DFT results

Formula, Case, Method, Remark, Result
O_i near the SiO2/GaN interfaces (polar faces of GaN), "5.1 Å into the GaN from interface 2, the N face, (000-1), of GaN against SiO2, bonded to 4 Ga at charge +2, bonded to 3 Ga at charge -2", HSE06 hybrid DFT, one site in one model; includes a wider rearrangement of the stack; the defect moves or rebonds away from this site; this method missed its lab check; includes rebonding, vertical level above valence band of GaN (charge +1 to 0) 3.01 eV; relaxation energy after the vertical transition (charge +1 to 0) 1.44 eV; vertical level above valence band of GaN (charge 0 to +1) -0.20 eV; relaxation energy after the vertical transition (charge 0 to +1) 1.77 eV; mass-weighted displacement ΔQ between the charge states (+1/0) 17.0 amu^½ Å
a Ga vacancy near the interface of pseudomorphic Al0.25Ga0.75N on GaN(0001), "3.6 Å into the GaN from interface 1, the Ga face, (0001), of GaN against Al0.25Ga0.75N, at a site bonded to 4 N", HSE06 hybrid DFT, one site in one model; a metastable level; the defect moves or rebonds away from this site; a broken-symmetry spin state; this method missed its lab check; includes rebonding, vertical level above valence band of GaN (charge +2 to +1) 1.99 eV; relaxation energy after the vertical transition (charge +2 to +1) 1.05 eV; mass-weighted displacement ΔQ between the charge states (+2/+1) 12.0 amu^½ Å
missing nitrogen atom near the interface of Al0.5Ga0.5N coherently grown on GaN(0001), "3.5 Å inside Al0.5Ga0.5N, measured from interface 1 with the Ga-polar (0001) face of GaN, bonded to 2 Al and 2 Ga", HSE06 hybrid DFT, one site in one model; one charge is only metastable; this method missed its lab check, vertical level above valence band of GaN (charge -1 to 0) 2.80 eV; relaxation energy after the vertical transition (charge -1 to 0) 0.78 eV; mass-weighted displacement ΔQ between the charge states (0/-1) 3.2 amu^½ Å